Formula & System & Functional & Net p spin on the atom (in its PAW sphere) [electrons] \\
\hline
monoclinic hafnium(IV) oxide & Hf interstitial ($\mathrm{Hf_{i}}$), charge +1, spin 1/2, about C1 symmetry, nucleus: O with 4 Hf at 2.12 to 2.23 Å, 4.66 Å from the atom with the most spin & HSE06 hybrid DFT & 0.006 \\
alpha-quartz silicon(IV) oxide & Fe substitutional on Si ($\mathrm{Fe_{Si}}$), charge 0, spin 2, about C2 symmetry, nucleus: O with 1 Si at 1.62 Å and 1 Fe at 1.76 Å, 1.76 Å from the atom with the most spin, mean of 2 alike & HSE06 hybrid DFT & 0.096 \\